Relaxed structures from a DFT study of these cases:
- W on Ga's site with added H near the interface of amorphous Al2O3 on β-Ga2O3(-201)
- W on Ga's site near the interface of amorphous Al2O3 on β-Ga2O3(-201)

They can include metastable forms and reference structures, such as a clean host or a free molecule. Learned potentials proposed many of the starting structures, and made any amorphous part.

A periodic cell (Al48Ga59HO162W, charge +4), relaxed in r2SCAN:
271
Lattice="10.5862 0 0 0.3246 10.5813 0 0 0 25.3893" pbc="T T T"
Ga 6.006 8.653 0.12
Ga 3.715 6.625 0.161
Ga 9.903 2.246 0.322
Ga 7.83 0.123 0.389
Ga 1.721 4.198 0.435
O 3.4 4.835 0.818
O 5.473 6.918 0.778
O 1 2.652 1.108
O 6.24 3.994 1.148
O 0.427 5.493 1.059
O 8.425 6.114 1.143
O 7.625 9.062 1.056
O 4.795 9.923 1.093
O 9.602 0.454 1.158
O 3.905 1.882 1.232
O 2.647 7.651 1.236
O 6.677 1.404 1.266
O 10.498 8.463 1.269
O 1.873 10.42 1.274
O 8.85 3.355 1.412
Ga 6.493 5.848 1.982
Ga 4.376 3.724 2.052
Ga 1.062 7.123 2.135
Ga 3.248 9.243 2.08
Ga 2.113 1.566 2.21
Ga 8.724 7.985 2.156
Ga 5.107 0.757 2.392
Ga 9.413 4.911 2.448
Ga 7.306 2.861 2.456
Ga 10.852 10.1 2.55
O 4.985 5.26 3.11
O 2.804 3.167 3.171
O 9.931 6.686 3.24
O 7.159 7.317 3.151
O 3.342 0.348 3.287
O 5.542 2.484 3.317
O 7.706 4.601 3.342
O 1.535 8.793 3.261
O 2.076 6.026 3.429
O 4.29 8.176 3.419
O 0.663 0.998 3.525
O 9.338 9.403 3.49
O 6.477 10.229 3.523
O 8.351 1.739 3.607
O 10.541 3.907 3.581
Ga 3.82 6.452 3.868
Ga 1.689 4.33 4.022
Ga 6.012 8.497 3.963
Ga 7.832 0.061 4.113
Ga 10.045 2.229 4.111
Ga 1.457 8.891 5.014
Ga 3.214 0.489 5.121
Ga 9.776 6.872 5.087
Ga 5.429 2.589 5.151
Ga 7.617 4.727 5.169
O 4.903 0.923 5.733
O 9.302 5.207 5.741
O 7.102 3.059 5.762
O 3.725 6.534 5.805
O 0.867 7.315 5.771
O 3.042 9.409 5.783
O 4.275 3.757 5.94
O 1.536 4.442 5.916
O 6.472 5.907 5.948
O 8.633 8.026 5.947
O 5.886 8.666 5.879
O 7.742 0.227 5.979
O 2.096 1.637 6.028
O 9.914 2.345 5.986
O 0.412 9.973 6.193
Ga 4.177 8.271 6.846
Ga 2.741 3.185 6.947
Ga 4.92 5.304 6.871
Ga 1.978 6.142 6.854
Ga 7.095 7.433 6.928
Ga 6.254 10.448 6.948
Ga 0.521 1.185 7.036
Ga 8.134 2.008 6.983
Ga 10.323 4.138 6.961
Ga 9.162 9.56 6.997
Ga 1.304 8.967 7.662
O 3.176 4.962 7.927
O 5.31 7.074 7.945
O 2.58 7.709 7.861
O 9.354 0.765 7.993
O 6.588 1.39 8.008
O 0.95 2.896 8.003
O 8.778 3.545 8.018
O 0.424 5.643 8.007
O 7.445 9.208 7.98
O 4.726 9.819 7.992
O 5.911 4.289 8.239
O 3.731 2.142 8.274
O 8.113 6.418 8.253
O 10.226 8.538 8.262
O 1.518 0.004 8.373
Ga 3.27 0.435 8.79
Ga 5.445 2.591 8.776
Ga 7.611 4.735 8.787
Ga 9.834 6.828 8.768
Ga 3.136 5.048 9.741
Ga 9.214 0.943 9.835
Ga 0.791 3.083 9.841
Ga 5.233 7.241 9.767
Ga 7.326 9.414 9.819
H 1.541 9.695 9.77
O 0.309 1.408 10.438
O 2.485 3.507 10.432
O 4.711 5.623 10.448
O 6.848 7.742 10.436
O 9.019 9.848 10.391
O 5.852 0.032 10.605
O 8.048 2.132 10.621
O 10.204 4.264 10.633
O 2.075 6.426 10.566
O 1.344 9.233 10.629
O 3.107 0.607 10.689
O 5.301 2.781 10.658
O 7.488 4.921 10.679
O 9.728 7.022 10.661
O 3.988 8.421 10.652
Ga 1.324 0.416 11.734
Ga 6.511 1.556 11.655
Ga 3.562 2.437 11.656
Ga 8.649 3.642 11.66
Ga 5.738 4.534 11.696
Ga 10.686 5.739 11.734
Ga 7.846 6.659 11.705
W 2.451 7.849 11.656
Ga 9.963 8.816 11.658
Ga 4.701 10.1 11.705
O 0.826 7.618 12.502
O 4.145 3.998 12.636
O 10.684 10.308 12.616
O 4.726 1.185 12.732
O 2.007 1.898 12.675
O 6.943 3.313 12.732
O 6.299 6.096 12.705
O 8.506 8.189 12.672
O 2.839 9.53 12.747
O 7.546 0.456 12.821
O 1.313 4.778 12.792
O 9.093 5.47 12.79
O 5.687 8.932 12.824
O 9.742 2.614 12.855
O 3.475 6.884 12.925
Ga 9.223 0.936 13.401
Ga 0.828 3.094 13.409
Ga 2.991 5.114 13.481
Ga 5.233 7.314 13.545
Ga 7.371 9.391 13.464
Al 6.874 3.401 14.55
Al 4.649 1.202 14.558
Al 9.091 5.565 14.621
Al 2.721 9.702 14.593
O 4.414 10.142 14.941
O 6.282 1.775 14.952
O 8.534 3.917 15.048
O 1.257 0.351 15.098
O 9.065 1.035 15.216
O 5.645 4.554 15.197
O 10.755 5.907 15.151
O 3.523 2.331 15.342
O 0.858 3.129 15.258
O 2.883 5.051 15.254
O 7.943 6.717 15.324
O 7.232 9.523 15.286
O 5.281 7.4 15.36
O 2.202 8.266 15.411
O 9.942 8.764 15.618
Al 0.626 7.535 15.673
Al 1.859 1.756 16.016
Al 6.385 6.084 15.956
Al 4.075 3.896 16.107
Al 7.222 0.748 16.172
Al 5.486 9.117 16.235
Al 9.507 2.772 16.267
Al 1.255 4.771 16.27
Al 10.437 10.431 16.281
Al 8.339 8.367 16.488
O 5.587 0.243 17.019
O 7.864 2.35 17.014
O 0.066 1.501 17.101
O 10.361 4.159 17.21
O 1.211 6.997 17.302
O 8.648 10.301 17.286
O 2.583 4.162 17.402
O 6.832 5.259 17.427
O 6.682 8.155 17.375
O 3.973 9.182 17.371
Al 2.356 8.449 17.492
O 1.034 9.671 17.502
O 2.58 1.163 17.575
O 5.032 3.506 17.664
O 9.154 7.178 17.727
Al 4.08 0.279 17.958
Al 6.897 3.408 18.128
Al 1.028 0.635 18.349
Al 8.1 5.907 18.413
Al 3.746 4.12 18.723
Al 10.679 7.355 18.712
Al 7.772 0.535 18.903
Al 10.152 4.081 18.953
O 8.397 4.237 19.012
O 6.604 1.905 19.173
Al 6.62 8.28 19.164
O 2.257 8.019 19.386
O 4.141 5.57 19.637
O 10.66 5.73 19.565
O 4.369 0.479 19.697
O 0.469 2.846 19.824
O 7.443 6.8 19.763
O 4.95 8.355 19.753
O 7.56 9.622 19.751
O 9.173 0.692 19.889
O 10.332 8.586 19.914
O 1.189 0.21 19.979
O 3.466 2.944 19.999
Al 3.644 7.195 20.118
Al 5.203 2.082 20.309
Al 1.929 3.055 20.827
Al 1.248 9.155 20.833
Al 4.424 9.731 20.808
Al 10.53 1.273 20.944
Al 9.067 9.592 20.905
O 5.81 3.726 20.95
Al 5.016 5.292 21.339
Al 0.317 5.8 21.322
Al 7.973 6.473 21.432
O 1.645 4.636 21.67
O 2.913 9.396 21.739
O 9.24 5.22 21.844
O 4.083 6.854 21.794
O 0.967 7.32 21.924
O 8.671 8.008 21.92
O 10.607 10.22 21.92
O 5.415 1.479 21.989
O 1.562 1.816 21.962
O 6.395 6.218 22.102
O 5.528 9.326 22.118
O 9.497 2.197 22.234
O 8.155 10.54 22.313
Al 6.174 0.068 22.756
Al 5.617 3.139 22.769
O 4.286 4.39 22.755
Al 5.492 7.632 22.831
Al 8.899 3.718 22.903
Al 9.256 0.643 23.223
Al 2.646 4.727 23.164
O 7.204 3.7 23.487
Al 3.132 9.387 23.538
Al 1.759 1.692 23.679
Al 1.018 7.359 23.676
Al 8.651 8.267 23.672
O 6.943 7.95 23.988
O 3.084 0.506 24.083
O 2.077 3.375 24.155
O 2.207 6.111 24.19
O 9.909 7.015 24.197
O 4.283 8.127 24.186
O 1.546 8.938 24.226
O 0.25 1.011 24.35
O 5.286 2.413 24.411
O 9.778 4.113 24.411
O 9.421 9.712 24.394
O 6.244 10.49 24.517
O 8.274 1.66 24.666
Al 4.513 0.96 25.126
Al 6.842 2.871 25.128
Al 9.617 5.642 25.267
Al 0.478 9.922 25.366

A periodic cell (Al48Ga59HO162W, charge +4), relaxed in r2SCAN:
271
Lattice="10.5862 0 0 0.3246 10.5813 0 0 0 25.3893" pbc="T T T"
Al 0.478 9.918 0.016
Ga 6 8.668 0.134
Ga 3.713 6.642 0.201
Ga 9.909 2.238 0.345
Ga 7.843 0.132 0.413
Ga 1.719 4.22 0.437
O 3.405 4.847 0.804
O 5.476 6.931 0.783
O 7.63 9.066 1.043
O 1.011 2.658 1.082
O 6.237 4.01 1.147
O 0.429 5.504 1.057
O 8.423 6.127 1.139
O 4.792 9.943 1.09
O 9.61 0.458 1.169
O 3.911 1.903 1.229
O 6.681 1.424 1.252
O 2.641 7.679 1.258
O 10.512 8.479 1.285
O 1.873 10.419 1.292
O 8.843 3.371 1.39
Ga 6.493 5.866 1.995
Ga 4.373 3.748 2.059
Ga 3.241 9.263 2.13
Ga 2.113 1.586 2.211
Ga 1.069 7.167 2.197
Ga 8.726 8.005 2.165
Ga 5.103 0.779 2.394
Ga 9.418 4.933 2.441
Ga 7.303 2.885 2.457
Ga 10.874 10.1 2.604
O 4.979 5.287 3.114
O 7.162 7.335 3.15
O 2.802 3.194 3.151
O 9.932 6.7 3.233
O 3.351 0.369 3.275
O 5.545 2.503 3.314
O 7.709 4.62 3.337
O 2.093 6.032 3.416
O 4.309 8.188 3.409
O 1.527 8.816 3.369
O 0.667 1.053 3.486
O 9.306 9.422 3.457
O 6.478 10.25 3.509
O 8.35 1.762 3.596
O 10.544 3.93 3.565
Ga 3.817 6.483 3.893
Ga 1.691 4.349 4.021
Ga 6.021 8.519 3.965
Ga 7.831 0.085 4.11
Ga 10.043 2.254 4.101
Ga 3.236 0.504 5.111
Ga 9.8 6.872 5.083
Ga 5.437 2.613 5.151
Ga 7.621 4.746 5.167
Ga 1.429 8.939 5.184
O 4.918 0.951 5.737
O 9.303 5.217 5.745
O 7.109 3.081 5.767
O 3.716 6.587 5.828
O 0.876 7.288 5.751
O 3.089 9.437 5.765
O 2.112 1.701 5.937
O 4.285 3.806 5.906
O 1.537 4.483 5.906
O 6.476 5.938 5.929
O 8.66 8.033 5.936
O 5.899 8.69 5.875
O 7.726 0.245 5.966
O 9.912 2.385 5.968
O 10.862 10.132 5.996
Ga 0.542 1.145 6.915
Ga 2.737 3.226 6.894
Ga 10.342 4.139 6.942
Ga 4.918 5.347 6.85
Ga 1.956 6.211 6.881
Ga 7.108 7.468 6.903
Ga 4.16 8.324 6.866
Ga 9.263 9.582 6.921
Ga 6.295 10.455 6.927
Ga 8.156 2.011 6.968
O 3.181 4.989 7.902
O 5.322 7.096 7.934
O 2.597 7.745 7.934
O 9.361 0.764 7.966
O 6.614 1.398 8.007
O 0.97 2.909 7.956
O 8.798 3.546 8.025
O 0.427 5.643 8.024
O 7.492 9.206 7.953
O 4.766 9.847 7.999
O 1.572 0.122 8.209
O 3.753 2.209 8.233
O 5.918 4.318 8.226
O 8.104 6.43 8.242
O 10.275 8.538 8.227
Ga 1.418 8.988 8.519
Ga 3.294 0.501 8.704
Ga 5.473 2.611 8.736
Ga 9.82 6.835 8.725
Ga 7.626 4.738 8.761
Ga 3.185 4.981 9.706
Ga 9.221 0.91 9.789
Ga 0.8 3.069 9.777
Ga 5.27 7.196 9.753
Ga 7.364 9.372 9.779
O 0.314 1.393 10.387
O 2.491 3.47 10.425
O 4.741 5.578 10.443
O 6.879 7.712 10.44
O 9.052 9.81 10.381
O 2.117 6.36 10.518
O 1.432 9.083 10.482
O 3.14 0.582 10.615
O 8.067 2.087 10.61
O 5.323 2.745 10.632
O 10.227 4.225 10.641
O 9.734 6.998 10.643
O 6.222 10.565 10.592
O 7.514 4.891 10.67
O 4.056 8.355 10.665
W 2.407 7.827 11.54
Ga 1.365 0.356 11.563
Ga 6.531 1.507 11.622
Ga 3.582 2.385 11.615
Ga 8.668 3.592 11.627
Ga 4.721 10.039 11.627
Ga 5.761 4.488 11.673
Ga 10.69 5.709 11.731
Ga 7.861 6.623 11.693
Ga 9.966 8.755 11.651
O 0.839 7.519 12.492
O 10.742 10.254 12.538
O 2.025 1.807 12.628
O 4.168 3.937 12.624
O 2.838 9.525 12.646
O 4.734 1.131 12.695
O 6.96 3.276 12.711
O 6.321 6.051 12.709
O 8.521 8.152 12.693
O 7.573 0.422 12.813
O 9.749 2.57 12.848
O 1.315 4.736 12.789
O 9.111 5.455 12.797
O 5.69 8.918 12.826
O 3.471 6.868 12.913
Ga 0.86 3.025 13.326
Ga 9.269 0.871 13.36
Ga 3.012 5.094 13.401
Ga 7.373 9.368 13.444
Ga 5.223 7.282 13.48
Al 2.707 9.732 14.438
Al 4.635 1.173 14.511
Al 6.869 3.372 14.515
Al 9.085 5.56 14.612
O 6.26 1.749 14.923
O 4.37 10.11 14.913
O 8.522 3.915 15.032
O 1.239 0.267 15.11
H 2.823 7.424 15.107
O 2.154 8.13 15.081
O 9.059 1.01 15.183
O 0.885 3.076 15.193
O 5.637 4.523 15.177
O 2.884 5.056 15.198
O 10.747 5.903 15.221
O 3.51 2.292 15.324
O 7.92 6.711 15.318
O 5.219 7.378 15.335
O 7.21 9.503 15.277
O 9.936 8.775 15.651
Al 0.562 7.526 15.76
Al 6.351 6.061 15.922
Al 1.842 1.697 15.995
Al 4.069 3.871 16.073
Al 7.181 0.732 16.153
Al 9.464 2.76 16.223
Al 1.259 4.646 16.17
Al 5.435 9.109 16.23
Al 10.391 10.452 16.325
Al 8.285 8.358 16.457
O 5.526 0.232 16.985
O 7.825 2.344 16.966
O 10.611 1.535 17.064
O 10.372 4.129 17.163
O 8.619 10.313 17.279
O 2.591 4.191 17.363
O 6.784 5.258 17.416
O 1.237 7.223 17.377
O 6.645 8.166 17.376
O 3.877 9.203 17.37
O 2.533 1.215 17.597
O 5.017 3.479 17.643
O 1.008 9.791 17.561
O 9.12 7.144 17.689
Al 2.287 8.623 17.873
Al 4.036 0.316 17.952
Al 6.875 3.387 18.098
Al 0.944 0.798 18.43
Al 8.055 5.883 18.401
Al 3.745 4.128 18.702
Al 10.571 7.334 18.722
Al 7.796 0.536 18.91
Al 10.166 4.061 18.907
O 8.404 4.217 18.957
O 6.609 1.889 19.156
Al 6.624 8.292 19.172
O 10.664 5.713 19.542
O 4.148 5.569 19.638
O 2.301 8.073 19.572
O 4.363 0.475 19.688
O 0.53 2.791 19.723
O 7.59 9.622 19.75
O 9.237 0.709 19.837
O 7.461 6.806 19.758
O 4.957 8.363 19.758
O 10.333 8.571 19.92
O 1.22 0.187 20.001
O 3.476 2.947 19.978
Al 3.696 7.183 20.177
Al 5.209 2.077 20.302
Al 1.944 3.05 20.815
Al 4.424 9.746 20.835
O 5.83 3.711 20.937
Al 1.261 9.136 20.897
Al 9.07 9.578 20.932
Al 10.553 1.243 20.985
Al 0.322 5.803 21.317
Al 5.038 5.268 21.353
Al 7.982 6.477 21.44
O 1.647 4.635 21.643
O 9.245 5.218 21.819
O 4.103 6.828 21.833
O 2.932 9.419 21.797
O 0.96 7.325 21.935
O 8.67 8.014 21.936
O 10.604 10.206 21.925
O 5.408 1.462 21.976
O 1.555 1.829 21.963
O 6.407 6.212 22.101
O 5.566 9.308 22.099
O 9.506 2.196 22.221
O 8.164 10.565 22.294
O 4.279 4.354 22.731
Al 6.183 0.062 22.759
Al 5.622 3.115 22.774
Al 8.903 3.717 22.904
Al 5.505 7.631 22.857
Al 2.65 4.734 23.16
Al 9.249 0.653 23.253
O 7.207 3.691 23.476
Al 3.131 9.402 23.591
Al 1.757 1.706 23.695
Al 1.019 7.361 23.697
Al 8.652 8.259 23.703
O 6.945 7.943 23.999
O 3.081 0.526 24.1
O 2.071 3.393 24.146
O 2.214 6.12 24.18
O 9.909 7.015 24.201
O 4.291 8.143 24.198
O 1.539 8.941 24.242
O 0.249 1.01 24.348
O 5.297 2.405 24.408
O 9.782 4.131 24.391
O 9.42 9.714 24.396
O 6.24 10.487 24.509
O 8.283 1.659 24.66
Al 4.518 0.961 25.142
Al 6.847 2.872 25.142
Al 9.62 5.642 25.275

A periodic cell (Al48Ga59HO162W, charge +4), relaxed in r2SCAN:
271
Lattice="10.5862 0 0 0.3246 10.5813 0 0 0 25.3893" pbc="T T T"
Al 0.484 9.922 0.007
Ga 6.006 8.674 0.125
Ga 3.713 6.649 0.188
Ga 9.911 2.242 0.338
Ga 7.85 0.137 0.406
Ga 1.722 4.221 0.438
O 3.409 4.852 0.798
O 5.478 6.938 0.772
O 7.634 9.071 1.036
O 1.012 2.661 1.085
O 6.242 4.012 1.139
O 0.432 5.508 1.053
O 8.428 6.132 1.133
O 4.795 9.944 1.084
O 9.615 0.461 1.165
O 6.686 1.427 1.248
O 3.913 1.904 1.223
O 2.647 7.682 1.255
O 10.518 8.482 1.28
O 1.879 10.423 1.288
O 8.854 3.373 1.395
Ga 6.498 5.873 1.984
Ga 4.379 3.752 2.052
Ga 3.247 9.266 2.124
Ga 2.118 1.589 2.207
Ga 1.074 7.169 2.191
Ga 8.732 8.009 2.158
Ga 5.11 0.782 2.385
Ga 9.425 4.935 2.435
Ga 7.31 2.889 2.451
Ga 10.88 10.103 2.598
O 2.809 3.198 3.147
O 4.986 5.292 3.106
O 7.167 7.339 3.142
O 9.938 6.703 3.229
O 3.359 0.372 3.272
O 5.552 2.508 3.309
O 7.716 4.624 3.333
O 2.099 6.036 3.414
O 4.315 8.193 3.407
O 1.534 8.819 3.364
O 0.673 1.055 3.485
O 9.312 9.425 3.452
O 6.483 10.255 3.507
O 8.355 1.767 3.596
O 10.551 3.936 3.567
Ga 3.824 6.486 3.886
Ga 1.699 4.351 4.019
Ga 6.028 8.523 3.96
Ga 7.838 0.089 4.105
Ga 10.05 2.258 4.096
Ga 3.249 0.504 5.108
Ga 5.45 2.615 5.146
Ga 9.813 6.872 5.078
Ga 7.633 4.747 5.163
Ga 1.442 8.94 5.178
O 4.93 0.953 5.738
O 9.314 5.219 5.747
O 0.887 7.29 5.749
O 7.12 3.084 5.768
O 3.728 6.588 5.825
O 3.101 9.438 5.765
O 2.127 1.701 5.938
O 4.299 3.804 5.911
O 1.551 4.483 5.905
O 6.489 5.938 5.928
O 8.673 8.033 5.933
O 5.911 8.692 5.872
O 7.74 0.246 5.964
O 9.926 2.387 5.967
O 10.877 10.131 5.997
Ga 4.931 5.35 6.849
Ga 0.556 1.146 6.912
Ga 2.75 3.226 6.896
Ga 10.356 4.14 6.941
Ga 1.969 6.212 6.876
Ga 7.121 7.469 6.898
Ga 4.173 8.325 6.864
Ga 9.276 9.582 6.915
Ga 6.308 10.457 6.924
Ga 8.171 2.012 6.966
O 3.193 4.994 7.902
O 5.335 7.097 7.936
O 2.61 7.745 7.934
O 7.507 9.206 7.948
O 9.379 0.766 7.966
O 6.629 1.4 8.006
O 0.988 2.91 7.96
O 8.814 3.546 8.024
O 0.443 5.644 8.024
O 4.78 9.848 7.999
O 1.585 0.123 8.211
O 3.763 2.208 8.243
O 5.931 4.323 8.228
O 8.117 6.432 8.241
O 10.286 8.539 8.225
Ga 1.429 8.989 8.51
Ga 3.307 0.497 8.708
Ga 5.487 2.613 8.728
Ga 9.834 6.836 8.722
Ga 7.641 4.74 8.755
Ga 3.19 5.009 9.705
Ga 9.255 0.908 9.79
Ga 0.833 3.068 9.783
Ga 5.282 7.199 9.756
Ga 7.389 9.367 9.772
O 0.346 1.394 10.396
O 2.522 3.485 10.433
O 6.895 7.711 10.44
O 9.073 9.81 10.379
O 4.755 5.579 10.45
O 2.129 6.37 10.545
O 1.438 9.09 10.479
O 3.157 0.575 10.628
O 8.11 2.086 10.623
O 5.356 2.743 10.628
O 10.264 4.227 10.65
O 9.747 6.999 10.642
O 6.251 10.564 10.586
O 7.54 4.886 10.667
O 4.069 8.367 10.656
Ga 1.384 0.371 11.601
Ga 6.567 1.503 11.615
Ga 3.614 2.375 11.6
Ga 8.708 3.596 11.636
W 2.416 7.871 11.553
Ga 4.756 10.034 11.621
Ga 5.802 4.483 11.659
Ga 10.721 5.722 11.726
Ga 7.88 6.621 11.691
Ga 9.98 8.755 11.651
O 0.85 7.51 12.506
O 10.754 10.256 12.536
O 2.057 1.831 12.631
O 4.215 3.914 12.632
O 4.765 1.126 12.683
O 6.995 3.269 12.713
O 6.341 6.046 12.708
O 8.539 8.145 12.69
O 2.834 9.5 12.682
O 7.598 0.419 12.817
O 1.339 4.742 12.808
O 9.136 5.436 12.793
O 5.714 8.917 12.826
O 9.789 2.574 12.871
O 3.512 6.879 12.882
Ga 3.052 5.122 13.257
Ga 9.292 0.875 13.365
Ga 0.894 3.031 13.361
Ga 7.399 9.362 13.447
Ga 5.246 7.285 13.485
Al 4.657 1.157 14.492
Al 6.907 3.343 14.514
Al 2.713 9.644 14.527
Al 9.112 5.528 14.609
O 6.283 1.73 14.929
O 4.399 10.112 14.921
O 1.273 0.312 15.062
O 8.555 3.878 15.054
O 3.04 5.215 15.132
O 9.075 1.002 15.19
O 0.994 3.147 15.224
O 5.685 4.493 15.195
O 0.186 5.865 15.209
O 3.558 2.328 15.293
O 7.96 6.679 15.316
O 5.257 7.333 15.334
O 2.216 8.169 15.299
O 7.226 9.482 15.276
H 3.243 6.148 15.359
O 9.945 8.737 15.627
Al 0.641 7.524 15.679
Al 6.405 6.048 15.93
Al 1.891 1.709 15.963
Al 4.176 3.822 16.098
Al 7.196 0.695 16.158
Al 5.461 9.084 16.218
Al 9.448 2.708 16.274
Al 1.164 4.681 16.285
Al 10.425 10.41 16.282
Al 8.326 8.338 16.473
O 5.571 0.209 17.005
O 7.83 2.307 17.009
O 0.058 1.493 17.059
O 10.339 4.081 17.226
O 2.653 4.243 17.277
O 1.205 7.056 17.336
O 8.644 10.278 17.273
O 6.801 5.236 17.425
O 6.666 8.132 17.365
O 3.945 9.169 17.361
O 1.046 9.703 17.493
O 2.581 1.185 17.551
Al 2.333 8.481 17.625
O 5.032 3.461 17.674
O 9.122 7.138 17.719
Al 4.07 0.269 17.948
Al 6.887 3.374 18.14
Al 1.015 0.678 18.35
Al 8.054 5.888 18.421
Al 3.741 4.138 18.699
Al 10.615 7.331 18.714
Al 7.781 0.521 18.899
Al 10.123 4.058 18.978
O 8.372 4.217 19.005
O 6.602 1.877 19.175
Al 6.618 8.28 19.161
O 2.28 8.047 19.437
O 4.135 5.582 19.611
O 10.65 5.711 19.558
O 4.352 0.481 19.684
O 4.951 8.366 19.745
O 7.574 9.611 19.74
O 0.483 2.829 19.8
O 7.431 6.796 19.77
O 9.195 0.698 19.858
O 10.33 8.578 19.901
O 1.2 0.203 19.967
O 3.44 2.956 19.957
Al 3.663 7.201 20.135
Al 5.191 2.077 20.298
Al 1.927 3.061 20.833
Al 1.253 9.146 20.843
Al 4.424 9.741 20.817
O 5.799 3.722 20.916
Al 9.068 9.588 20.915
Al 10.54 1.259 20.951
Al 5.02 5.286 21.338
Al 0.314 5.807 21.326
Al 7.97 6.478 21.447
O 1.643 4.645 21.661
O 9.236 5.219 21.825
O 4.09 6.844 21.796
O 2.919 9.404 21.75
O 0.964 7.331 21.918
O 8.671 8.014 21.924
O 10.609 10.213 21.907
O 5.404 1.473 21.973
O 1.565 1.816 21.96
O 6.393 6.211 22.108
O 5.549 9.32 22.099
O 9.505 2.198 22.22
O 8.161 10.556 22.297
O 4.276 4.371 22.727
Al 6.178 0.069 22.753
Al 5.612 3.126 22.766
Al 5.496 7.637 22.844
Al 8.9 3.715 22.904
Al 9.258 0.651 23.237
Al 2.647 4.739 23.167
O 7.2 3.691 23.466
Al 3.127 9.4 23.555
Al 1.758 1.705 23.688
Al 1.019 7.371 23.68
Al 8.652 8.271 23.687
O 6.943 7.955 23.985
O 3.083 0.519 24.082
O 2.073 3.391 24.148
O 2.21 6.129 24.177
O 9.91 7.022 24.189
O 4.281 8.14 24.18
O 1.541 8.948 24.227
O 0.252 1.014 24.346
O 5.288 2.411 24.402
O 9.779 4.134 24.392
O 9.426 9.718 24.391
O 6.238 10.493 24.504
O 8.284 1.665 24.656
Al 4.513 0.961 25.132
Al 6.841 2.871 25.131
Al 9.624 5.651 25.268
